Calculated properties

- KBH4 (potassium tetrahydroborate) in P42/nmc, (100) face, 11.6-Å-thick slab: HISS calculated VBM–CBM gap 7.06 eV